First-principles data

LDA run on ordered In0.5Ga0.5Se0.75Te0.25 [Cm, monoclinic], (100)-plane biaxial strain: -1% finished: energy difference ΔE with respect to the unstrained lattice = 1.586 meV/atom, average in-plane stress (σxx + σyy)/2 (tensile > 0) = -0.953 GPa
HSE06 run on CoNiZnSi [F-43m] (remark: doubtful) finished: net spin moment = 0.39 Bohr magnetons per atom
PBEsol run on CsK2Br3 [Immm, orthorhombic], under an applied pressure of 4 GPa (remark: without LO-TO splitting) finished: top zone-centre optical mode = 166 1/cm
r²SCAN run on SnSi5C6 [P3m1, trigonal], (0001)-plane biaxial strain: -2.4% finished: lowest ω_opt(Γ) (< 0 if imaginary) = 96.03 1/cm, mean phonon thermal conductivity κph at a temperature of 300 K = 194.2 W/m-K, κL perpendicular to c at 300 K = 252.5 W/m-K, directionally averaged lattice thermal conductivity at 300 K without isotope scattering = 245.3 W/m-K